Computed values

1. BaVO2(AsO4) [P21/c]: r²SCAN average on-site force constant of Ba 86 N/m, average on-site force constant of V 615 N/m, average on-site force constant of As 758 N/m, average on-site force constant of O 260 N/m
2. tetragonal praseodymium orthovanadate [I4$_1$/amd]: r²SCAN average on-site force constant of Pr 211 N/m, average on-site force constant of V 810 N/m, average on-site force constant of O 235 N/m
3. stibivanite (VSb$_2$O$_5$) [C2/c]: r²SCAN+U average on-site force constant of V 572 N/m, average on-site force constant of Sb 297 N/m, average on-site force constant of O 225 N/m
4. MgCdSeS [P3m1]: r²SCAN+rVV10 average on-site force constant of Mg 94 N/m, average on-site force constant of Cd 103 N/m, average on-site force constant of Se 128 N/m, average on-site force constant of S 114 N/m
5. KBaFeO3 [Cmce]: r²SCAN+U average on-site force constant of K 33 N/m, average on-site force constant of Ba 102 N/m, average on-site force constant of Fe 362 N/m, average on-site force constant of O 151 N/m
6. Na$_2$PtTeO$_6$ [P-31c]: r²SCAN average on-site force constant of Na 61 N/m, average on-site force constant of Pt 730 N/m, average on-site force constant of Te 661 N/m, average on-site force constant of O 237 N/m
7. RbMn$_2$Cl$_5$ [Cmcm]: r²SCAN+U+rVV10 average on-site force constant of Rb 40 N/m, average on-site force constant of Mn 81 N/m, average on-site force constant of Cl 62 N/m
8. Cu2MoSe4 [I-42m]: r²SCAN+rVV10 average on-site force constant of Cu 103 N/m, average on-site force constant of Mo 405 N/m, average on-site force constant of Se 151 N/m
9. AgFe(SeO$_4$)$_2$ [C2/m]: r²SCAN+U average on-site force constant of Ag 44 N/m, average on-site force constant of Fe 230 N/m, average on-site force constant of Se 889 N/m, average on-site force constant of O 255 N/m
10. YMg$_2$ Laves phase: r²SCAN average on-site force constant of Y 48 N/m, average on-site force constant of Mg 58 N/m
11. CoMn(PO$_4$)$_2$ [P2$_1$/m]: r²SCAN+U average on-site force constant of Co 256 N/m, average on-site force constant of Mn 305 N/m, average on-site force constant of P 939 N/m, average on-site force constant of O 341 N/m
12. Bi$_2$Sb$_2$Te$_3$Se$_3$ [R3m]: r²SCAN+rVV10 average on-site force constant of Bi 81 N/m, average on-site force constant of Sb 76 N/m, average on-site force constant of Te 78 N/m, average on-site force constant of Se 63 N/m